DFT results

ordered Cd0.875Zn0.125Se (#156); LAK (remark: doubtful: it includes the strain energy of another functional's geometry); ΔHf: -0.82 eV atom⁻¹
PtRu2 (#194); r2SCAN (remark: doubtful: it includes the strain energy of another functional's geometry); ΔHf: 0.03 eV atom⁻¹
MoPd3Si3W2 (#107); r2SCAN; ΔHf: 0.01 eV atom⁻¹
Pt3Cd3Ge2 (Pmm2); PET-OMAD-S (machine-learned potential) (remark: doubtful: it relaxed to a cell whose proportions differ from the given one's by over 8%); ΔHf: -0.11 eV atom⁻¹
GaInN3Sc (#44); PBEsol; ΔHf: -0.64 eV atom⁻¹
Cs2O9V4 (#84); PBE+U; ΔHf: -2.48 eV atom⁻¹
Ca2Cl2O (#65); r2SCAN; ΔHf: -2.71 eV atom⁻¹
Al2MgO6Ti (#123); r2SCAN; ΔHf: -2.66 eV atom⁻¹
GeHfSb4Sn2 (#8); PBE; ΔHf: 0.22 eV atom⁻¹
pyrochlore Mn2O7Sc2; PBE+U; ΔHf: -2.81 eV atom⁻¹
PdSe (#84); PBEsol (remark: doubtful: it includes the strain energy of another functional's geometry); ΔHf: -0.30 eV atom⁻¹
PbCaTi2O6 (I-42m); r2SCAN; ΔHf: -3.00 eV atom⁻¹
KEuNi2As2 (P-3m1); PBEsol; ΔHf: -0.58 eV atom⁻¹
CuIn3S3Te2 (#189); PBE; ΔHf: -0.21 eV atom⁻¹
AuSb, 2D slab; PBE; ΔHf: 0.26 eV atom⁻¹
ordered Sn0.75Ge0.25O2 (#121); PBEsol; ΔHf: -1.62 eV atom⁻¹
C4Ge2Sn3Zr3 (#156); LDA (remark: doubtful: it includes the strain energy of another functional's geometry); ΔHf: 0.25 eV atom⁻¹
CNTi2 (#12); PBE; ΔHf: -1.39 eV atom⁻¹
S5TaV (#107); PBE (remark: doubtful: it includes the strain energy of another functional's geometry); ΔHf: -0.46 eV atom⁻¹
ordered In0.375Ga0.625Sb (#6); PET-OMAD-S (machine-learned potential); ΔHf: -0.09 eV atom⁻¹
Tl6AsSbO6 (Cm); PBE; ΔHf: -0.85 eV atom⁻¹
Ga2InP3 (#146); PBE; ΔHf: -0.33 eV atom⁻¹
AgCrS2 (#12); PBE (remark: doubtful: it includes the strain energy of another functional's geometry); ΔHf: -0.58 eV atom⁻¹
LiMgP (#62); PBEsol; ΔHf: -0.75 eV atom⁻¹
ordered GaP0.25As0.5Sb0.25 (#8); optB86b-vdW (remark: doubtful: it includes the strain energy of another functional's geometry); ΔHf: -0.25 eV atom⁻¹
cubic perovskite O3PbZr; r2SCAN; ΔHf: -2.71 eV atom⁻¹
ordered Mg0.5Cd0.5Al2O4 (#216); LDA (remark: doubtful: it includes the strain energy of another functional's geometry); ΔHf: -3.04 eV atom⁻¹
Ga5InP6 (#8); r2SCAN; ΔHf: -0.48 eV atom⁻¹
Fe2O6SrZr (#123); PBEsol; ΔHf: -2.10 eV atom⁻¹
ReS2Se2Sn (#156); SevenNet-0 (machine-learned potential) (remark: doubtful: it includes the strain energy of another functional's geometry); ΔHf: -0.24 eV atom⁻¹
ordered Ge0.75Si0.25 (#160); PBEsol; ΔHf: 0.02 eV atom⁻¹
BaCl6Cs2Pb (#123); PBE; ΔHf: -1.94 eV atom⁻¹